In<sub>2</sub>Al<sub>2</sub>As<sub>3</sub>Sb [R3m], uniaxial strain ε = +1% along [1-100] / PBEsol / strain energy: 0.476 meV per atom / uniaxial stress σ (positive in tension): 0.642 GPa
LaAgCdSb<sub>2</sub> [P3m1], [11-20]–[1-100] shear strain: +3% / r2SCAN / strain energy: 2.551 meV per atom / shear component of the stress tensor: 0.944 GPa
cubic WO<sub>3</sub>, [001]–[110] shear strain: +4.5% / CHGNet 0.3.0 (machine-learned potential) / strain energy: 4.397 meV per atom / shear component of the stress tensor: 2.131 GPa
SrBi<sub>2</sub>O<sub>6</sub> [P-31m], (10-10) biaxial strain, ε = +3% / PBEsol / strain energy: 10.12 meV per atom / mean in-plane normal stress in the tension-positive convention: 3.292 GPa
BaPdGe<sub>3</sub> [I4mm], uniaxial strain ε = -3% along [110] / SevenNet-l3i5 (machine-learned potential) / strain energy: 2.804 meV per atom / uniaxial stress σ (positive in tension): -1.359 GPa
CsRbLiInH6 [P3m1], +1.6% biaxial strain in the (0001) plane, other dimensions held / PET-MAD-S 1.6 (machine-learned potential) / strain energy: 1.185 meV per atom / mean in-plane normal stress in the tension-positive convention: 0.663 GPa
SnPb<sub>2</sub>O<sub>4</sub> [P1], (001) biaxial strain, ε = +3% / r2SCAN+rVV10 / strain energy: 10.69 meV per atom / mean in-plane normal stress in the tension-positive convention: 3.211 GPa
γ-CsPbI3 [Pnma], -2.4% uniaxial strain along [100], other dimensions held / r2SCAN+rVV10 / strain energy: 1.835 meV per atom / uniaxial stress σ (positive in tension): -0.571 GPa
ordered Ge<sub>0.25</sub>Si<sub>0.75</sub> [Pmmn], under biaxial strain of +3% in the (001) plane, other dimensions fixed / MACE-MPA-0 (machine-learned potential) / strain energy: 20.25 meV per atom / mean in-plane normal stress in the tension-positive convention: 4.837 GPa
greenockite (CdS), +2% [11-20] uniaxial strain, lateral dimensions fixed / vdW-DF-C09 / strain energy: 2.502 meV per atom / uniaxial stress σ (positive in tension): 1.581 GPa
TaCrC [P3m1], +1.5% biaxial strain in the (11-20) plane, other dimensions held / PET-OMat-S (machine-learned potential) / strain energy: 9.096 meV per atom / mean in-plane normal stress in the tension-positive convention: 7.592 GPa
rock-salt PbSe [Fm-3m], uniaxial strain ε = -1.2% along [111] / rSCAN / strain energy: 0.661 meV per atom / uniaxial stress σ (positive in tension): -0.583 GPa
MgAg<sub>2</sub>SnS<sub>4</sub> [P-42m], (001) biaxial strain, ε = -2% / PET-OMat-S (machine-learned potential) / strain energy: 3.126 meV per atom / mean in-plane normal stress in the tension-positive convention: -1.040 GPa
TiTa<sub>4</sub> [R-3m], (0001) biaxial strain, ε = -3.6% / PET-OMAD-S (machine-learned potential) / strain energy: 23.42 meV per atom / mean in-plane normal stress in the tension-positive convention: -6.540 GPa
CdGa4P4Se [R3m], -1% uniaxial strain along [0001] / PBEsol / strain energy: 0.969 meV per atom / uniaxial stress σ (positive in tension): -1.444 GPa
GaN, under biaxial strain of +2% in the (10-10) plane, other dimensions fixed / PBEsol / strain energy: 11.28 meV per atom / mean in-plane normal stress in the tension-positive convention: 8.388 GPa
GaCl [Cmcm], uniaxial strain ε = +1.6% along [001] / PET-OMat-S+D3(BJ) (machine-learned potential) (remark: doubtful: it relaxed to a cell whose proportions differ from the given one's by over 8%) / strain energy: 1.236 meV per atom / uniaxial stress σ (positive in tension): 0.836 GPa
ZnHgTi2O6 [R3], -1.2% uniaxial strain along [0001] / PBEsol / strain energy: 0.800 meV per atom / uniaxial stress σ (positive in tension): -1.925 GPa
LuAgSSe [R-3m], (11-20) biaxial strain, ε = +1.5% / r2SCAN+D3(BJ) / strain energy: 1.931 meV per atom / mean in-plane normal stress in the tension-positive convention: 0.928 GPa
scheelite LaNbO<sub>4</sub>, (001) biaxial strain, ε = +1.6% / r2SCAN / strain energy: 5.459 meV per atom / mean in-plane normal stress in the tension-positive convention: 3.750 GPa
β-Ge<sub>3</sub>N<sub>4</sub> [P6<sub>3</sub>/m], [1-100]–[11-20] shear strain: +2.4% / MACE-MPA-0 (machine-learned potential) / strain energy: 1.088 meV per atom / shear component of the stress tensor: 1.209 GPa
SiTe<sub>2</sub> [I-42d], uniaxial strain ε = +0.8% along [001] / LDA (remark: doubtful: it relaxed to a cell whose proportions differ from the given one's by over 8%) / strain energy: 0.048 meV per atom / uniaxial stress σ (positive in tension): 0.020 GPa
TiSi<sub>3</sub>C<sub>4</sub> [Pmm2], under biaxial strain of +1% in the (001) plane, other dimensions fixed / LDA / strain energy: 3.207 meV per atom / mean in-plane normal stress in the tension-positive convention: 4.713 GPa
HfSiC<sub>2</sub> [Pmc2<sub>1</sub>], (001) biaxial strain, ε = -2.4% / r2SCAN / strain energy: 14.70 meV per atom / mean in-plane normal stress in the tension-positive convention: -7.447 GPa
K<sub>2</sub>SrSnS<sub>4</sub> [I-42m], (001) biaxial strain, ε = -4.5% / PBEsol / strain energy: 19.42 meV per atom / mean in-plane normal stress in the tension-positive convention: -2.944 GPa
Na2AgCl3 [Immm], -2% biaxial strain in the (001) plane / PBEsol / strain energy: 2.768 meV per atom / mean in-plane normal stress in the tension-positive convention: -1.056 GPa
wurtzite BP [P63mc], +1.5% biaxial strain in the (10-10) plane / GFN1-xTB (tight binding) / strain energy: 6.711 meV per atom / mean in-plane normal stress in the tension-positive convention: 5.829 GPa
AgAuSn<sub>8</sub> [C222], (100) biaxial strain, ε = +1% / HSE06 (remark: doubtful) / strain energy: 1.130 meV per atom
KZn2BO3Cl2 [No. 155], biaxial ε∥ = -0.75%, (0001) plane / r2SCAN / strain energy: 0.777 meV per atom / mean in-plane normal stress in the tension-positive convention: -0.800 GPa
In<sub>7</sub>N<sub>2</sub>P<sub>4</sub>As [R3m], uniaxial strain ε = -0.75% along [11-20] / GFN1-xTB (tight binding) / strain energy: 0.318 meV per atom / uniaxial stress σ (positive in tension): -0.447 GPa
BaCaAg<sub>2</sub>As<sub>2</sub> [P-3m1], (11-20) biaxial strain, ε = +1% / PBEsol / strain energy: 1.387 meV per atom / mean in-plane normal stress in the tension-positive convention: 0.993 GPa
GaAl<sub>2</sub>P<sub>2</sub>As [P3m1], uniaxial strain ε = -1% along [11-20] / PET-OMAD-S (machine-learned potential) / strain energy: 0.771 meV per atom / uniaxial stress σ (positive in tension): -1.146 GPa